First-principles data

DFT (PBE) run on Co2Fe5In12 [P-1, triclinic] finished: formation energy per atom = 0.16 eV per atom
DFT (PBE) run on CdHg5Te6 [C2, monoclinic] (remark: doubtful: it includes the strain energy of another functional's geometry) finished: formation energy per atom = -0.08 eV per atom
DFT (PBE) run on Ge3C [P3m1] finished: formation energy per atom = 0.57 eV per atom
DFT-LDA run on BiGaIn2O6 [R3, rhombohedral] finished: formation energy per atom = -1.87 eV per atom
SevenNet-l3i5 (machine-learned potential) run on Cl3KNa2 [Immm, orthorhombic] finished: formation energy per atom = -1.88 eV per atom
revTPSS run on SeTe [C2, monoclinic] (remark: doubtful: it includes the strain energy of another functional's geometry) finished: formation energy per atom = -0.01 eV per atom
SevenNet-l3i5 (machine-learned potential) run on Hf3TiO8 [I-42m] finished: formation energy per atom = -3.38 eV per atom
r2SCAN meta-GGA run on ordered Zn0.25Cd0.75O [P-43m, cubic] finished: formation energy per atom = -1.28 eV per atom
PET-MAD-S 1.6 (machine-learned potential) run on CsF6NaRbSc [P42/mmc, tetragonal] finished: formation energy per atom = -3.62 eV per atom
DFT-LDA run on niobium(IV) selenide (NbSe2), two-dimensional (2D) nanosheet finished: formation energy per atom = -0.83 eV per atom
revPBE run on HfO6SiZn2 [R3, rhombohedral] (remark: doubtful: it includes the strain energy of another functional's geometry) finished: formation energy per atom = -2.16 eV per atom
r2SCAN meta-GGA run on HfO8Si3 [P2, monoclinic] (remark: doubtful: it includes the strain energy of another functional's geometry) finished: formation energy per atom = -3.02 eV per atom
SCAN run on InGaNAs [R3m] (remark: doubtful: it includes the strain energy of another functional's geometry) finished: formation energy per atom = -0.15 eV per atom
PET-OMAD-S (machine-learned potential) run on As6Ga5Sb [Pmm2, orthorhombic] finished: formation energy per atom = -0.15 eV per atom
PBE+U run on MnO4PbPt [Pbam, orthorhombic] finished: formation energy per atom = -1.39 eV per atom
r2SCAN meta-GGA run on ordered Sn0.5Ge0.5Se0.25Te0.75 [Cm, monoclinic] (remark: doubtful: it includes the strain energy of another functional's geometry) finished: formation energy per atom = -0.17 eV per atom